DFT results

Ba<sub>4</sub>PdO<sub>6</sub> (space group R-3c) by r2SCAN => κ<sub>L</sub> along the highest-κ direction at 300 K (r2SCAN, BTE) 3.27 W m-1 K-1
chalcopyrite BeGeAs<sub>2</sub> by r2SCAN => κ<sub>L</sub> along the highest-κ direction at 300 K (r2SCAN, BTE) 46.46 W m-1 K-1
La<sub>3</sub>BiO<sub>6</sub> (space group C2/m), temperature: 300 by r2SCAN => κ<sub>L</sub> along the highest-κ direction at 300 K (r2SCAN, BTE) 2.14 W m-1 K-1, κ<sub>L</sub> (avg., isotopically pure, 300 K, r2SCAN-BTE) 2.00 W m-1 K-1, Γ<sub>4ph</sub>/Γ<sub>total</sub> of heat-carrying phonons at 300 K (r2SCAN, BTE) 10.4 %, phonon MFP at 50% of cumulative κ<sub>L</sub> at 300 K from the Boltzmann transport equation with r2SCAN 17.0 nm, κ<sub>lat</sub> along the a axis at 300 K from the phonon Boltzmann equation in r2SCAN 2.11 W m-1 K-1, component of the lattice thermal conductivity tensor along b at 300 K (DFT-r2SCAN, BTE) 1.88 W m-1 K-1
Ba<sub>2</sub>AgScO<sub>4</sub> (space group P4/mmm) by r2SCAN => κ<sub>L</sub> along the highest-κ direction at 300 K (r2SCAN, BTE) 3.80 W m-1 K-1
tetragonal thallium monoselenide by r2SCAN+rVV10 => κ<sub>L</sub> along the highest-κ direction at 300 K (r2SCAN, BTE) 0.94 W m-1 K-1
PbSb2O6-type CaSb2O6 (space group P-31m) by r2SCAN => κ<sub>L</sub> along the highest-κ direction at 300 K (r2SCAN, BTE) 16.60 W m-1 K-1
ε-oxovanadium(V) phosphate (space group Cc) by r2SCAN => κ<sub>L</sub> along the highest-κ direction at 300 K (r2SCAN, BTE) 9.00 W m-1 K-1
ScInTe<sub>3</sub> (space group Pnma), temperature: 300, grain: 20 by r2SCAN => κ<sub>L</sub> along the highest-κ direction at 300 K (r2SCAN, BTE) 3.43 W m-1 K-1, κ<sub>L</sub> (avg., isotopically pure, 300 K, r2SCAN-BTE) 1.73 W m-1 K-1, Γ<sub>4ph</sub>/Γ<sub>total</sub> of heat-carrying phonons at 300 K (r2SCAN, BTE) 11.5 %, phonon MFP at 50% of cumulative κ<sub>L</sub> at 300 K from the Boltzmann transport equation with r2SCAN 34.0 nm, κ<sub>lat</sub> along the a axis at 300 K from the phonon Boltzmann equation in r2SCAN 0.80 W m-1 K-1, component of the lattice thermal conductivity tensor along b at 300 K (DFT-r2SCAN, BTE) 3.43 W m-1 K-1
MgZnO2 (space group Pna21), temperature: 300 by r2SCAN => κ<sub>L</sub> along the highest-κ direction at 300 K (r2SCAN, BTE) 27.02 W m-1 K-1, κ<sub>L</sub> (avg., isotopically pure, 300 K, r2SCAN-BTE) 26.36 W m-1 K-1, Γ<sub>4ph</sub>/Γ<sub>total</sub> of heat-carrying phonons at 300 K (r2SCAN, BTE) 5.3 %, phonon MFP at 50% of cumulative κ<sub>L</sub> at 300 K from the Boltzmann transport equation with r2SCAN 159.9 nm, κ<sub>lat</sub> along the a axis at 300 K from the phonon Boltzmann equation in r2SCAN 23.67 W m-1 K-1, component of the lattice thermal conductivity tensor along b at 300 K (DFT-r2SCAN, BTE) 24.25 W m-1 K-1
PtS (space group P42/mmc) by r2SCAN => κ<sub>L</sub> along the highest-κ direction at 300 K (r2SCAN, BTE) 75.92 W m-1 K-1
AgMgInTe3 (space group Cm), temperature: 300 by r2SCAN => κ<sub>L</sub> along the highest-κ direction at 300 K (r2SCAN, BTE) 2.29 W m-1 K-1, κ<sub>L</sub> (avg., isotopically pure, 300 K, r2SCAN-BTE) 2.04 W m-1 K-1, Γ<sub>4ph</sub>/Γ<sub>total</sub> of heat-carrying phonons at 300 K (r2SCAN, BTE) 27.3 %, phonon MFP at 50% of cumulative κ<sub>L</sub> at 300 K from the Boltzmann transport equation with r2SCAN 91.2 nm, κ<sub>lat</sub> along the a axis at 300 K from the phonon Boltzmann equation in r2SCAN 1.92 W m-1 K-1, component of the lattice thermal conductivity tensor along b at 300 K (DFT-r2SCAN, BTE) 2.29 W m-1 K-1
AgMg2InTe4 (space group I-42m) by r2SCAN+rVV10 => κ<sub>L</sub> along the highest-κ direction at 300 K (r2SCAN, BTE) 2.53 W m-1 K-1
chalcopyrite magnesium germanium diphosphide by r2SCAN+rVV10 => κ<sub>L</sub> along the highest-κ direction at 300 K (r2SCAN, BTE) 24.81 W m-1 K-1
ordered Mg<sub>0.5</sub>Hg<sub>0.5</sub>Te (space group I-42d), temperature: 300 by r2SCAN+rVV10 => κ<sub>L</sub> along the highest-κ direction at 300 K (r2SCAN, BTE) 0.72 W m-1 K-1, κ<sub>L</sub> (avg., isotopically pure, 300 K, r2SCAN-BTE) 0.72 W m-1 K-1, Γ<sub>4ph</sub>/Γ<sub>total</sub> of heat-carrying phonons at 300 K (r2SCAN, BTE) 33.9 %, phonon MFP at 50% of cumulative κ<sub>L</sub> at 300 K from the Boltzmann transport equation with r2SCAN 32.8 nm, κ<sub>lat</sub> along the a axis at 300 K from the phonon Boltzmann equation in r2SCAN 0.71 W m-1 K-1, component of the lattice thermal conductivity tensor along b at 300 K (DFT-r2SCAN, BTE) 0.71 W m-1 K-1
BaGa<sub>2</sub>As<sub>2</sub> (space group P2<sub>1</sub>/c) by r2SCAN => κ<sub>L</sub> along the highest-κ direction at 300 K (r2SCAN, BTE) 2.56 W m-1 K-1
chalcopyrite cadmium tin diphosphide (space group I-42d) by r2SCAN+rVV10 => κ<sub>L</sub> along the highest-κ direction at 300 K (r2SCAN, BTE) 16.98 W m-1 K-1
Ba<sub>2</sub>YGaTe<sub>5</sub> (space group Cmc2<sub>1</sub>) by r2SCAN => κ<sub>L</sub> along the highest-κ direction at 300 K (r2SCAN, BTE) 2.24 W m-1 K-1
antiperovskite Ca3SnO (space group Pm-3m) by r2SCAN => κ<sub>L</sub> along the highest-κ direction at 300 K (r2SCAN, BTE) 6.98 W m-1 K-1, κ<sub>L</sub>/κ<sub>L</sub>,bulk for a grain size of 50 nm (r2SCAN, 300 K) 66 %
AgCuCdSiSe<sub>4</sub> (space group I-4) by r2SCAN => κ<sub>L</sub> along the highest-κ direction at 300 K (r2SCAN, BTE) 1.24 W m-1 K-1
Cu<sub>2</sub>GaBS<sub>4</sub> (space group I-4) by r2SCAN => κ<sub>L</sub> along the highest-κ direction at 300 K (r2SCAN, BTE) 7.14 W m-1 K-1
ordered Mg<sub>0.75</sub>Zn<sub>0.25</sub>S (space group Pmn2<sub>1</sub>), temperature: 300 by r2SCAN => κ<sub>L</sub> along the highest-κ direction at 300 K (r2SCAN, BTE) 14.45 W m-1 K-1, κ<sub>L</sub> (avg., isotopically pure, 300 K, r2SCAN-BTE) 14.51 W m-1 K-1, Γ<sub>4ph</sub>/Γ<sub>total</sub> of heat-carrying phonons at 300 K (r2SCAN, BTE) 9.3 %, phonon MFP at 50% of cumulative κ<sub>L</sub> at 300 K from the Boltzmann transport equation with r2SCAN 95.7 nm, κ<sub>lat</sub> along the a axis at 300 K from the phonon Boltzmann equation in r2SCAN 14.30 W m-1 K-1, component of the lattice thermal conductivity tensor along b at 300 K (DFT-r2SCAN, BTE) 12.83 W m-1 K-1
magnesium orthogermanate (Mg<sub>2</sub>GeO<sub>4</sub>) (space group Fd-3m) by r2SCAN => κ<sub>L</sub> along the highest-κ direction at 300 K (r2SCAN, BTE) 34.25 W m-1 K-1
ordered GaAs<sub>0.25</sub>P<sub>0.75</sub> (space group P-43m) by r2SCAN => κ<sub>L</sub> along the highest-κ direction at 300 K (r2SCAN, BTE) 50.47 W m-1 K-1, lattice thermal conductivity enhancement on isotopic purification at 300 K (r2SCAN) 4.1 %
CuTaO<sub>3</sub> (space group C2/m) by r2SCAN => κ<sub>L</sub> along the highest-κ direction at 300 K (r2SCAN, BTE) 5.05 W m-1 K-1